Crystal & Space group & Case & Method & Result \\
\hline
Cu2Fe5S8 & P1 & - & r²SCAN & cell volume per atom 19.2 Å³/atom \\
CaAl$_{2}$Te$_{4}$ (calcium aluminum telluride) & I422 & - & r2SCAN+rVV10 & formation energy -0.90 eV/atom \\
PdCrO$_{4}$ (palladium chromium oxide) & Cmmm & - & r²SCAN & magnetic moment 0.00 μ_B/atom \\
TlAgCd$_{2}$Te$_{3}$ (thallium silver cadmium telluride) & R3m & - & r2SCAN+rVV10 & magnetic moment 0.00 μ_B/atom \\
Cl8 Nb1 Si1 & C2/m & - & DD-r2SCANH with spin-orbit coupling & smallest vertical gap relative to the band gap E$_{g}$, both from DD-r2SCANH 0.00 eV \\
SiNH6F2 & P-3 & - & r2SCAN+D4 & cell volume per atom 9.7 Å³/atom \\
As2 I4 & P$\bar{1}$ & - & r²SCAN & ρ 4.35 g/cm³; decomposition energy ΔE$_{d}$ (compound minus competing phases) 6 meV per atom; cohesive energy of the solid 1.97 eV/atom \\
AsHBr2 & P21 & - & HSE06 & theoretical E$_{g}$ (direct) 3.72 eV \\
ZrBr (zirconium bromide) & P$\bar{3}$m1 & - & PBE & ρ 5.12 g/cm³; decomposition energy ΔE$_{d}$ (compound minus competing phases) 67 meV per atom; cohesive energy of the solid 4.74 eV/atom; D(E$_{F}$) 0.76 per eV per atom \\
Li$_{4}$Sn$_{3}$O$_{8}$ (lithium tin oxide) & C2/m & - & HSE06 & theoretical band gap 4.26 eV \\
Ti$_{2}$CuAlB$_{6}$ (titanium copper aluminum boride) & Pmmm & spin-restricted & r²SCAN & B$_{0}$ 220 GPa \\
MgV$_{3}$O$_{4}$ (magnesium vanadium oxide) & C2/m & element: V & PBEsol+U+V (U and V by linear response) & fundamental gap from Hubbard-corrected PBEsol (PBEsol+U+V) 3.13 eV \\